Formula; Symmetry; Case; Theory; Remark; Result; experimental value
tetragonal In₃P₂As (100); I4̄m2, No. 119; film thickness 4.2 Å; PBE+D4; -; theoretical band gap Eg 1.7 eV; -
FeCoNi; I4mm; (100) surface, 4.9 Å film; WC; doubtful: it includes the strain energy of another functional's geometry; specific surface energy 3.1 J m⁻²; -
tetragonal Zr₂HfN₃ (001); I4/mmm, No. 139; film thickness 20.6 Å; GGA-PBE; -; "mean distance to the closest neighbouring atom 2.251 Å; extent of the slab's atomic coordinates along the surface normal 18.37 Å; minimum atomic pair distance r_min 2.177 Å"; -
rhombohedral Ge₃Si₃N₈; R3, No. 146; neutral Si vacancy defect, 28 atoms per supercell; GGA-PBE; doubtful; maximum site-projected spin moment 0.264 μ_B; -
rhombohedral NiCoSi₄; R3̄m, No. 166; Mn incorporated on the Ni sublattice, 1 out of 4; GGA-PBEsol; -; "cell length a 3.776 Å; unit-cell parameter c 18.51 Å; mean distance between the dopant and its 8 nearest neighbours 2.305 Å; volume change per atom 0.357 %"; -
orthorhombic Sn₂CuAu; Imm2, No. 44; -; GGA-PBEsol; -; atomic volume 20 Å^3/atom; -
orthorhombic CrOCl; Pmmn, No. 59; -; vdW-DF-C09; -; "directionally averaged hole effective mass (harmonic mean) 0.742 m_0; maximum site-projected spin moment 2.848 μ_B"; -
orthorhombic In₂Al₂PAs₂Sb; Cmmm, No. 65; -; r2SCAN+SOC; -; average DOS within approximately ±0.4 eV of the Fermi level 0.388 states/eV per atom; -
Cu3Au-type InSc₃ (111); -; film thickness 7.7 Å; GGA-PBEsol; -; "mean distance to the closest neighbouring atom 3.112 Å; extent of the slab's atomic coordinates along the surface normal 5.219 Å; minimum atomic pair distance r_min 3.101 Å"; -
monoclinic InSb₃Te₆; Cm, No. 8; two-dimensional structure, 2 ML; PBE+D3(BJ); doubtful; ionization potential 4.9 eV; -
cubic LiF (110); Fm3̄m, No. 225; film thickness 12.9 Å; LDA (VWN); doubtful: it includes the strain energy of another functional's geometry; specific surface energy 1.0 J m⁻²; LiF (Fm-3m): surface energy = 0.34 J/m² (experimental)
orthorhombic BiNaSSe (100); Pmn2₁, No. 31; film thickness 4.2 Å; GGA-PBE; -; specific surface energy 0.2 J m⁻²; -
B2PN; P-4m2; -; GGA-PBE; -; K0 221 GPa; -
SnSiGeC3; Cm; -; DFT-LDA; -; E_form 0.4 eV per atom; -
trigonal Hg₂SeTe (112̄0); P3m1, No. 156; film thickness 6.9 Å; HSE; -; theoretical band gap Eg 1.6 eV; -
Ni3Sn-type CdMg₃ (101̄1); -; film thickness 3.7 Å; GGA-PBEsol; -; "mean distance to the closest neighbouring atom 2.962 Å; extent of the slab's atomic coordinates along the surface normal 3.150 Å; minimum atomic pair distance r_min 2.957 Å"; -
HfTi7N4; Amm2; neutral Ti vacancy (site 3 of 4), 24-atom cell; GGA-PBEsol; -; average DOS within approximately ±0.4 eV of the Fermi level 0.606 states/eV per atom; -
CdCl2-type CoCl2; R-3m; sheet, 2 layers; GGA-PBE; -; electron affinity χ 5.8 eV; -
trigonal NbHf₂CN₂; P3m1, No. 156; Zr incorporated on the Hf sublattice (next to 6 N), 1 out of 8; r²SCAN; -; "cell length a 3.206 Å; unit-cell parameter c 7.797 Å; mean distance between the dopant and its 6 nearest neighbours 2.275 Å; volume change per atom 0.363 %"; -
orthorhombic perovskite NbKO₃; -; W incorporated on the Nb sublattice, doped with 25% tungsten and biaxially strained by -1% in the (100) plane; GGA-PBE; doubtful; "total spin magnetic moment of the cell 0.246 μ_B; maximum site-projected spin moment 0.072 μ_B"; -
rhombohedral SnGeSi₁₄; R3, No. 146; -; WC; doubtful: it includes the strain energy of another functional's geometry; E_mix (ref. GeSi₇ and SnSi₇, both R3) 2.261 meV atom⁻¹; -
rhombohedral InGaAsSb (112̄0); R3m, No. 160; film thickness 6.6 Å; GGA-PBEsol; -; ionization potential 4.7 eV; -
α-cristobalite SiO₂; -; -; GGA-PBEsol; -; E_form -2.9 eV per atom; formation enthalpy = -907.8 kJ/mol (alpha cristobalite, 298 K)
trigonal SnTiSe₄; P3m1, No. 156; Bi incorporated on the Sn sublattice, 1 out of 4; PBE+D3(BJ); -; energy of substitution 1.0 eV; -